CoZnO2 [P3m1] was studied in PET-OMat-S (machine-learned potential) (remark: not the ground state; without LO-TO splitting), where its ω_max(Γ) equals 515 cm^-1. Within r2SCAN, In2O [Pn-3m] (P = 2 GPa) (remark: without LO-TO splitting) is found to have an ω_max(Γ) of 358 cm^-1. Within SevenNet-0 (machine-learned potential), TiZrCN [P4/mmm] (remark: without LO-TO splitting) is found to have an ω_max(Γ) of 511 cm^-1. HfV2O6 [C222] was studied in PET-OMat-S (machine-learned potential) (remark: without LO-TO splitting), where its ω_max(Γ) equals 955 cm^-1. Within GFN1-xTB (tight binding), CSi9 [I-4m2] (remark: without LO-TO splitting) is found to have an ω_max(Γ) of 485 cm^-1. ordered BaZr0.5Ti0.5O3 [P4mm] (biaxial ε_∥ = +3%, (001) plane) was studied in PBEsol (remark: without LO-TO splitting), where its ω_max(Γ) equals 665 cm^-1. ReO3-type WO3 (biaxial ε_∥ = +1.5%, (110) plane) was studied in r2SCAN (remark: without LO-TO splitting), where its ω_max(Γ) equals 591 cm^-1. Within PBEsol, NaSb [P4/mmm] (remark: without LO-TO splitting) is found to have an ω_max(Γ) of 184 cm^-1.